{"formula": "AuLa2Pt3Si2Sn2", "sg": "C2, #5", "xc": "DFT-PBEsol", "remark": "doubtful: the cell and its end members may not have kept one structure", "energy of mixing from La2Pt3AuSi4 and La2Pt3AuSn4 in the C2 structure [meV/atom]": 86.98}